Simulation summary

Task: estimate the r2SCAN+rVV10 result for CaPbF6 (space group R-3).
Answer: average volume per atom 15.5 Å³ per atom

Q: What does r²SCAN give for Ti6Os7P5 (space group P-6)?
A: The density is 11.61 g/cm³, the energy above the convex hull of competing phases is 114 meV per atom, the crystal binding energy relative to isolated atoms is 6.41 eV per atom and the total DOS at the Fermi energy is 0.59 per eV per atom.

Task: estimate the r²SCAN result for CuFeF6 (space group R-3).
Answer: largest local moment 3.82 Bohr magnetons, μ0M 0.36 T and lowest energy among non-FM spin configurations, referenced to FM 88 meV per magnetic atom

Task: estimate the r²SCAN result for Mn2Pt2SbTe (space group P-4m2).
Answer: density 10.12 g/cm³, energy above the convex hull of competing phases 87 meV per atom, crystal binding energy relative to isolated atoms 4.32 eV per atom and total DOS at the Fermi energy 0.18 per eV per atom

Q: What does r²SCAN give for PdTiF8 (space group C2)?
A: The magnetic moment per atom is 0.00 μB/atom.

Experimentally, AlF3 (hexagonal, R-3c) has a formation enthalpy of -1504.1 kJ/mol (298 K).
Q: What does r²SCAN give for aluminium trifluoride (space group Im-3)?
A: The E_form is -3.87 eV per atom.

Task: estimate the HSE06 result for Cs2LiLuF6 (space group P-3m1).
Answer: E_form -3.40 eV per atom

Task: estimate the r²SCAN result for Ti6InPb (space group Fm-3m) (spin-restricted).
Answer: density 6.95 g/cm³, crystal binding energy relative to isolated atoms 4.28 eV per atom and total DOS at the Fermi energy 0.88 per eV per atom